* Nb1 S4 W1 (P-6m2, no. 187), Cl(S) center (next to 3 W), doped with 25% chlorine and biaxially strained by +3% in the (0001) plane: rSCAN density of states within about 0.4 eV of the Fermi level 0.734 states/eV per atom
* Ti2NbN3 (C2/m): PBE density of states within about 0.4 eV of the Fermi level 0.447 states/eV per atom
* ordered Ta0.5Nb0.5C (R-3m, no. 166), B(C) center, 1 in every 14 substituted: PBEsol density of states within about 0.4 eV of the Fermi level 0.333 states/eV per atom
* Mo1 Nb1 S8 W2 (P3m1, no. 156), neutral V(S) center (site 5 of 8), periodic cell with 36 atoms: GFN1-xTB (tight binding) (remark: doubtful: it relaxed to a cell whose proportions differ from the given one's by over 8%) density of states within about 0.4 eV of the Fermi level 0.304 states/eV per atom
* Pt, Pd(Pt) center, 1 in every 27 substituted: LDA (remark: doubtful) density of states within about 0.4 eV of the Fermi level 1.547 states/eV per atom
* Zr2CSn MAX phase (P63/mmc, no. 194), neutral C(i) center, periodic cell with 32 atoms: r2SCAN density of states within about 0.4 eV of the Fermi level 0.353 states/eV per atom
* Re1 S6 Se2 W3 (Cm, no. 8), P(Se) center (next to 2 Re and 1 W), dopant: P, 25%: GFN1-xTB (tight binding) (remark: doubtful: it relaxed to a cell whose proportions differ from the given one's by over 8%) density of states within about 0.4 eV of the Fermi level 0.134 states/eV per atom
* C2 Ta1 V1 (P-6, no. 174): WC density of states within about 0.4 eV of the Fermi level 0.506 states/eV per atom
* half-Heusler MnPtSb, neutral V(Pt) center, periodic cell with 24 atoms: PBE density of states within about 0.4 eV of the Fermi level 0.349 states/eV per atom, spin polarisation near the Fermi level 48.97 %, net spin moment of the cell 32.45 μB, largest spin moment on one atom 3.925 μB
* C1 Nb1 Ti1 (P3m1, no. 156): PBE density of states within about 0.4 eV of the Fermi level 0.801 states/eV per atom
* Cu1 Se2 (Pnnm, no. 58), neutral H(i) center, periodic cell with 24 atoms: PBE density of states within about 0.4 eV of the Fermi level 0.416 states/eV per atom
* ordered Hf0.5Ti0.5Si2 (Pm, no. 6): PBE density of states within about 0.4 eV of the Fermi level 0.268 states/eV per atom
* Mo1 N2 Zr1 (P-6m2, no. 187): LDA density of states within about 0.4 eV of the Fermi level 0.417 states/eV per atom
* CuZnO2 (P3m1), Cl substituting for O (site 2 of 6), 1 in 18: PBEsol density of states within about 0.4 eV of the Fermi level 0.625 states/eV per atom
* Ni1 Pd1 Si4 (R-3m, no. 166), neutral Pd(Ni) center, periodic cell with 24 atoms: PBE density of states within about 0.4 eV of the Fermi level 0.306 states/eV per atom
* Ag3 Cu2 In1 (P-6m2, no. 187), Pd(Ag) center (next to 12 Ag), 1 in every 12 substituted: PBEsol density of states within about 0.4 eV of the Fermi level 0.280 states/eV per atom